DFT results

Task: estimate the HSEsol result for Ta5W6Mo (Immm).
Answer: density of electronic states g(E) within roughly 0.4 eV on either side of the Fermi level 0.549 states/eV per atom

Task: estimate the optB86b-vdW result for Ta on the Zr site (Ta_Zr) in Hf2Zr2Al3 (P6/mmm, #191) (1-in-12 replacement).
Answer: density of electronic states g(E) within roughly 0.4 eV on either side of the Fermi level 0.586 states/eV per atom

Q: What does TM give for Ga on the Pd site (Ga_Pd) in MnP-type palladium monosilicide (1-in-16 replacement)?
A: The density of electronic states g(E) within roughly 0.4 eV on either side of the Fermi level is 0.318 states/eV per atom.

Task: estimate the PBEsol result for ordered SnSi2.5Ge0.5C3 (R3m, #160) (remark: doubtful: it relaxed to a cell whose proportions differ from the given one's by over 8%).
Answer: density of electronic states g(E) within roughly 0.4 eV on either side of the Fermi level 0.105 states/eV per atom

Task: estimate the r2SCAN+D3(BJ) result for P on the N site (P_N) (site 2 of 4) in Hf2Ti3CN4 (I4mm, #107) (1-in-20 replacement).
Answer: density of electronic states g(E) within roughly 0.4 eV on either side of the Fermi level 0.362 states/eV per atom

Task: estimate the HISS result for a neutral Ca-on-Bi antisite in Ca5Si2Bi (Fmmm) (32-atom cell).
Answer: density of electronic states g(E) within roughly 0.4 eV on either side of the Fermi level 0.275 states/eV per atom

Q: What does r²SCAN give for Ta on the Zr site (Ta_Zr) (13-fold site) in Zr6RuBi2 (P31m, #157) (1-in-18 replacement)?
A: The density of electronic states g(E) within roughly 0.4 eV on either side of the Fermi level is 0.821 states/eV per atom.

Task: estimate the HSE06 result for Sc on the Co site (Sc_Co) in Co2ZrSi2 (I4/mmm, #139) (1-in-10 replacement).
Answer: density of electronic states g(E) within roughly 0.4 eV on either side of the Fermi level 0.323 states/eV per atom